transition-state theory on rev-vdW-DF2//r2SCAN+rVV10 run on Cu (111), bare, reaction CoCp(CO)2 → Co(C5H5)(CO)* + CO* (CoCp(CO)2 = dicarbonyl(cyclopentadienyl)cobalt) at a full inhibitor layer of acetylacetone (enol) (bound by Hacac → C5H7O2* + ½ H2; 2.7 per nm²), in-plane cell area 1.48 nm², pressure of the gas 10 Pa (remark: not checked against measurements; a higher saddle may lie on the way; the inhibitors move aside, over an unknown barrier; the product can fall back, so it assumes a further step that takes 1 s; with estimated vibrations) finished: log10 of the net rate per site in s⁻¹ at 150 °C, ignoring competing reactions = -9.4, log10 of the net rate per site in s⁻¹ at 250 °C, ignoring competing reactions = -10.2, log10 of the net rate per site in s⁻¹ at 350 °C, ignoring competing reactions = -10.6
transition-state theory on r2SCAN+rVV10 run on W (110), bare, reaction MoCp2H2 → C10H11Mo* + H* (by C-H scission; MoCp2H2 = bis(cyclopentadienyl)dihydridomolybdenum) at a full inhibitor layer of aniline (bound by aniline → C6H6N* + ½ H2; 2.7 per nm²), in-plane cell area 1.48 nm², pressure of the gas 10 Pa (remark: not checked against measurements; an unconfirmed saddle; assumes that the H is carried off; the inhibitors move aside, over an unknown barrier; with estimated vibrations) finished: log10 of the net rate per site in s⁻¹ at 150 °C, ignoring competing reactions = -4.3, log10 of the net rate per site in s⁻¹ at 250 °C, ignoring competing reactions = -3.6, log10 of the net rate per site in s⁻¹ at 350 °C, ignoring competing reactions = -3.2
transition-state theory on optB88-vdW//r2SCAN+rVV10 run on β-Si3N4(0001) with 6.0 OH and 6.0 NH per nm², carrying the product of O-H* + RuCpEt(CO)2 → O-Ru(C5H5)(CO)2* + C2H6, reaction Ru(C5H5)(CO)2* + H2 → RuH(CO)2* + CpH, in-plane cell area 1.50 nm², pressure of the gas 10 Pa (remark: not checked against measurements; a lower path may exist; the slab has a lower form; with estimated vibrations) finished: log10 of the net rate per site in s⁻¹ at 150 °C, ignoring competing reactions = -18.5, log10 of the net rate per site in s⁻¹ at 250 °C, ignoring competing reactions = -14.3, log10 of the net rate per site in s⁻¹ at 350 °C, ignoring competing reactions = -11.4, log10 of the net rate per site in s⁻¹ at 450 °C, ignoring competing reactions = -9.3
transition-state theory on r2SCAN+rVV10 run on Ru (0001), bare, reaction Ru(tmm)(CO)3 → C7H5O3Ru* + H* (by C-H scission; Ru(tmm)(CO)3 = tricarbonyl(trimethylenemethane)ruthenium) at a full inhibitor layer of benzenethiol (bound by PhSH → C6H5S* + ½ H2; 1.9 per nm²), in-plane cell area 1.57 nm², pressure of the gas 10 Pa (remark: not checked against measurements; assumes that the H is carried off; the inhibitors move aside, over an unknown barrier; the top may be a constrained point on the way into the layer; with estimated vibrations) finished: log10 of the net rate per site in s⁻¹ at 150 °C, ignoring competing reactions = -7.1, log10 of the net rate per site in s⁻¹ at 250 °C, ignoring competing reactions = -6.0, log10 of the net rate per site in s⁻¹ at 350 °C, ignoring competing reactions = -5.2